[rSCAN] rock-salt zinc(II) oxide (001), t_film = 4.3 Å: electron affinity (EA) = 4.10 eV; vs observed: ZnO (wurtzite, P63mc): electron affinity 4.35 eV
[DFT (PBEsol)] Cs2KRbS6 (010) (Cm), t_film = 15.3 Å: electron affinity (EA) = 3.08 eV
[HSE06+D3(BJ)] zinc-blende indium(III) antimonide (110), t_film = 6.9 Å: electron affinity (EA) = 4.26 eV; vs observed: electron affinity 4.59 eV (single crystal, (110) face, photoelectric threshold minus gap)
[DFT (PBE)] LuAlO3 (R3c), (11-20) surface, 7.9 Å film: electron affinity (EA) = 2.59 eV
[rev-vdW-DF2] Ge2SbAlSe5 (P3m1), two-dimensional (2D) nanosheet, thickness 1 layer (remark: doubtful): electron affinity (EA) = 4.23 eV
[PW91] Ga2AlPAs2 (100) (I-4m2), t_film = 5.9 Å: electron affinity (EA) = 4.99 eV
[LDA+U] Sn3V2O8 (C2), two-dimensional (2D) nanosheet, 2L: electron affinity (EA) = 3.58 eV
[HSE06@PBE] PbGeS3 (P21/c), two-dimensional (2D) nanosheet, thickness 1 layer: electron affinity (EA) = 3.36 eV
[DFT (PBEsol)] SnGe3 (11-20) (R3m), H-terminated 4.2 Å slab: electron affinity (EA) = 3.29 eV
[r2SCAN meta-GGA] aluminum antimonide (AlSb), (110)-cut slab, about 9 Å thick, with phosphorus in place of the outermost antimony: electron affinity (EA) = 4.21 eV
[HSE06@PBE] lanthanum yttrium oxide (LaYO3) (P3m1), (11-20)-oriented surface, t_film = 5.7 Å: electron affinity (EA) = 1.18 eV
[vdW-DF] hexagonal diamond (carbon), (10-10)-oriented surface, H-terminated 17.4 Å slab: electron affinity (EA) = 0.43 eV
[DFT-LDA] strontium sulphide (SrS), (001)-cut slab, about 9 Å thick, with calcium in place of the outermost strontium: electron affinity (EA) = 2.93 eV
[DFT (PBEsol)] Zn5SeTe4 (100) (I-4), t_film = 14.2 Å: electron affinity (EA) = 4.04 eV
[revPBE] CuPt-type Ga2AsSb (11-20), t_film = 6.2 Å: electron affinity (EA) = 4.50 eV
[PBE0@PBE] Ge2N2O (Cmc21), (110) surface, 4.9 Å film: electron affinity (EA) = 3.80 eV
[DFT (PBE)] zinc silicon phosphide (ZnSiP2) (P3m1), (11-20)-oriented surface, t_film = 3.7 Å: electron affinity (EA) = 4.17 eV
[DFT-LDA] PdPtBr2Cl2, sheet (remark: doubtful): electron affinity (EA) = 5.07 eV
[BLYP] FeTeS (P21/c), (010) surface, 11.8 Å film (remark: doubtful): electron affinity (EA) = 4.39 eV
[r2SCAN0+D4] K2Na3Cl5 (100) (I4/mmm), t_film = 6.3 Å: electron affinity (EA) = 0.89 eV
[DFT (PBE)] GaAlInP3 (11-20) (P3m1), t_film = 9.9 Å: electron affinity (EA) = 4.34 eV
[PBE0@PBE] SrCaH4 (100) (Pmn21), t_film = 9.3 Å: electron affinity (EA) = 0.56 eV
[DFT (PBEsol)] cristobalite-type germania (001) (P41212), t_film = 5.5 Å: electron affinity (EA) = 6.04 eV
[DFT (PBEsol)] rock-salt scandium mononitride (001), t_film = 4.5 Å: electron affinity (EA) = 3.00 eV